At the DFT-PBEsol level, a neutral Nb-on-Al antisite (next to 8 Al, 1 Nb, 1 Ti and 2 W) in TiNb2WAl12 (space group Cmm2) (48-atom cell) shows a mean density of states in a window of roughly ±0.4 eV centred on EF of 0.281 states/eV per atom.
According to DFT (LDA), the (110) surface of Sc5Ir4Pd (space group P4/mmm) (8.9 Å film) has an electron work function of 3.75 eV.
At the N12 level, a neutral Cu vacancy (V_Cu) in CuInHf₂O₆ (space group R3) (calculated in a cell of 70 atoms) shows a total magnetic moment per cell of 1 Bohr magnetons and a highest spin moment of any atom of 0.145 Bohr magnetons.
According to DFT (r2SCAN), the (100) surface of Ir8Cu (space group I4/mmm) (12.1 Å film) has a ⟨dNN⟩ of 2.614 angstrom, an extent of the slab's atomic coordinates along the surface normal of 10.61 angstrom and a shortest interatomic distance d_min of 2.564 angstrom.
According to HISS, a neutral Pt vacancy (V_Pt) (12-fold site) in CoPt₄Ni₃Si₄ (space group Pm) (calculated in a cell of 24 atoms) has a mean density of states in a window of roughly ±0.4 eV centred on EF of 0.171 states/eV per atom.
According to MACE-MPA-0 (machine-learned potential), Cs₂Rh₂SeS₃ (space group Cm) has a transverse sound velocity vt of the polycrystalline aggregate of 2.290 km/s and an elastic Debye temperature θD of 264.3 K.
According to hybrid DFT (HSE06), a (11-20) slab of V₃Mo₂ (space group R-3m) (slab thickness = 6.3 Å) has a calculated band gap of 0.00 eV.
According to BLYP, the (100) surface of Ni5Al3 (space group Pbam) (9.9 Å film) has an electron work function of 3.79 eV.
At the r2SCAN+D4 level, N substituting for S (N_S) (site 2 of 4) in SrB₂S₄ (space group Cc) (1 of 24 replaced) (remark: doubtful: the cell isn't fully relaxed) shows a substitution energy of 1.69 eV.
At the DFT-PBEsol level, a (100)-oriented film of Pd₄Au₄Bi (about 9 Å thick, orientation given in the ordered crystal's axes, with cadmium in place of the outermost gold) shows an electron work function of 4.50 eV.
At the DFT (r2SCAN) level, Co substituting for Ni (Co_Ni) (site 2 of 6) in Ni₆Au₂Cu₂In₅ (space group P3m1) (1 of 18 replaced) shows a mean density of states in a window of roughly ±0.4 eV centred on EF of 0.545 states/eV per atom, a spin polarization ratio near the Fermi energy of -4.39 %, a total magnetic moment per cell of 1.943 Bohr magnetons and a highest spin moment of any atom of 1.838 Bohr magnetons.
According to r2SCAN+rVV10, the (010) surface of Cs4RuO4 (space group C2/m) (9.9 Å film) (remark: doubtful: it includes the strain energy of another functional's geometry) has a surface energy of 0.56 J/m².
According to DFT (r2SCAN), W substituting for Sb (W_Sb) in Y₄SbAsSe₂ (space group P2/m) (1 of 4 replaced) has a lattice parameter a of 7.236 angstrom, a lattice parameter b of 4.171 angstrom, a c lattice constant of 7.222 angstrom, a mean distance between the dopant and its 6 nearest neighbours of 2.762 angstrom and a change in cell volume per atom of 0.099 %.
According to PET-OMAD-S (machine-learned potential), Hg₃Zn₂Se₂Te₃ (space group Cm) has an average volume per atom of 29.2 Å³/atom.
At the DFT (r2SCAN) level, Hg substituting for Al (Hg_Al) (next to 2 Al and 6 Cu) in Ca₂Cu₇Al₃ (space group P2/m) (1 of 6 replaced) shows a substitution energy of 0.56 eV.
According to DFT (r2SCAN), HfNbTa2C4 (space group P-1) has a lattice parameter a of 3.185 angstrom, a lattice parameter b of 5.524 angstrom, a c lattice constant of 5.519 angstrom, a crystallographic density Dx of 12.36 g/cc, a ⟨dNN⟩ of 2.235 angstrom and a Ta–neighbour distance averaged over the 6 closest atoms of 2.233 angstrom.